Computed values

At the rMS-RPBEl level, AgAu4 (C2/m) shows a density of states within about 0.2 eV of the Fermi level of 0.270 states/eV per atom. At the DFT (r2SCAN) level, the (110) surface of InMgRh2 (Fm-3m) (8.9 Å slab) (remark: doubtful) shows a density of states within about 0.2 eV of the Fermi level of 0.511 states/eV per atom. At the DFT (PBEsol) level, the (110) surface of Mg2TiZr2 (I4/mmm) (6.4 Å slab) shows a density of states within about 0.2 eV of the Fermi level of 1.405 states/eV per atom. According to DFT-LDA, a (110) film of HfIrSn (around 9 angstroms thick, outermost iridium swapped out for platinum) has a density of states within about 0.2 eV of the Fermi level of 0.973 states/eV per atom. According to rVV10, HfSeTe (Cm) has a density of states within about 0.2 eV of the Fermi level of 0.185 states/eV per atom. According to DFT (PBEsol), the (100) surface of Ga5Ti2 (P4/mbm) (18.1 Å slab) has a density of states within about 0.2 eV of the Fermi level of 0.749 states/eV per atom. At the rev-vdW-DF2 level, IrPt2Sn4 (R-3m) shows a density of states within about 0.2 eV of the Fermi level of 0.349 states/eV per atom. According to hybrid DFT (HSE06), the (11-20) surface of Au2Cu3InSn6 (R-3) (3.7 Å slab) (remark: doubtful) has a density of states within about 0.2 eV of the Fermi level of 0.224 states/eV per atom. According to hybrid DFT (HSE06), the (110) surface of Sc3Zr (P4/mmm) (9.0 Å film) has a density of states within about 0.2 eV of the Fermi level of 1.236 states/eV per atom. At the DFT-LDA level, MgRu2Al3 (P4/mmm) shows a density of states within about 0.2 eV of the Fermi level of 0.218 states/eV per atom. At the DFT (r2SCAN) level, the (101) surface of Al5Rh4Ru (P4/mmm) (11.7 Å slab) shows a density of states within about 0.2 eV of the Fermi level of 0.378 states/eV per atom. At the r2SCAN+rVV10 level, the (10-11) surface of Al4Co3 (R-3m) (10.2 Å slab) shows a density of states within about 0.2 eV of the Fermi level of 0.543 states/eV per atom, a spin polarisation near the Fermi level of -26.55 % and a largest spin moment on one atom of 1.319 μB. According to DFT (PBEsol), the (11-20) surface of Mo2CrRuN4 (P3m1) (5.6 Å film) has a density of states within about 0.2 eV of the Fermi level of 0.630 states/eV per atom. According to MS-B86bl, the (100) surface of AlNi2Ti2 (P4/mbm) (6.7 Å slab) has a density of states within about 0.2 eV of the Fermi level of 1.003 states/eV per atom. At the hybrid DFT (HSE06) level, TiCoGe2 (P4/nmm) shows a density of states within about 0.2 eV of the Fermi level of 0.394 states/eV per atom. At the rev-vdW-DF2 level, a sheet of ordered InSbS1.5Te1.5 (Pm) (2 ML) shows a density of states within about 0.2 eV of the Fermi level of 0.245 states/eV per atom.